tetragonal hafnium oxide; PET-OMat-S (machine-learned potential); lowest optical phonon at the zone centre (negative if imaginary): 54.28 cm⁻¹
ordered Mg0.5Zn0.5GeO3 in R3; r2SCAN meta-GGA; lowest optical phonon at the zone centre (negative if imaginary): 137.9 cm⁻¹
3R-indium monoselenide, [0001] axis strained uniaxially by -2%; DFT-LDA; lowest optical phonon at the zone centre (negative if imaginary): 40.01 cm⁻¹
NaLaPb2O6 in P4/mmm; MACE-MPA-0 (machine-learned potential); lowest optical phonon at the zone centre (negative if imaginary): -123.9 cm⁻¹
La2LuScO6 in P-6m2; DFT (PBEsol); lowest optical phonon at the zone centre (negative if imaginary): 69.01 cm⁻¹; mean electronic relative permittivity: 4.347; long-wavelength refractive index (mean over directions): 2.085; birefringence (extraordinary less ordinary index): 0.008
ordered Mg0.5Zn0.5O in P3m1; DFT (PBE); lowest optical phonon at the zone centre (negative if imaginary): 128.5 cm⁻¹; mean electronic relative permittivity: 3.765; long-wavelength refractive index (mean over directions): 1.940
gamma-CuBr in F-43m, +2% biaxial strain in the (001) plane; GFN1-xTB (tight binding); lowest optical phonon at the zone centre (negative if imaginary): 160.8 cm⁻¹
Cd7Ge in P4/mmm; DFT (PBEsol); lowest optical phonon at the zone centre (negative if imaginary): 30.11 cm⁻¹
La2O2Te in I4/mmm; DFT (PBE); lowest optical phonon at the zone centre (negative if imaginary): 66.75 cm⁻¹; mean electronic relative permittivity: 6.958; long-wavelength refractive index (mean over directions): 2.638; birefringence (extraordinary less ordinary index): -0.210
SiHfO4 in P4/nbm; DFT (PBEsol); lowest optical phonon at the zone centre (negative if imaginary): 127.8 cm⁻¹; mean electronic relative permittivity: 4.457; long-wavelength refractive index (mean over directions): 2.111; birefringence (extraordinary less ordinary index): -0.061; vs expt.: SiHfO4 (phase not stated): electronic permittivity 3.8
ordered Sb2S1.5Te1.5 in C2/m; PET-OMat-S+D3(BJ) (machine-learned potential); lowest optical phonon at the zone centre (negative if imaginary): -28.02 cm⁻¹
Si2C3 in I-4m2, +2.4% uniaxial strain along [001], other dimensions held; DFT (PBEsol); lowest optical phonon at the zone centre (negative if imaginary): 215.8 cm⁻¹
NaAlSi in P4/nmm; DFT-LDA; lowest optical phonon at the zone centre (negative if imaginary): 114.5 cm⁻¹
InGa2Al3Sb6 in Cm; PET-MAD-S 1.6 (machine-learned potential); lowest optical phonon at the zone centre (negative if imaginary): 40.09 cm⁻¹
ZnSiTe3 in R3c; MACE-MPA-0 (machine-learned potential); lowest optical phonon at the zone centre (negative if imaginary): 29.87 cm⁻¹
K2PdC2 in P-3m1; PET-MAD-S 1.6 (machine-learned potential); lowest optical phonon at the zone centre (negative if imaginary): 66.07 cm⁻¹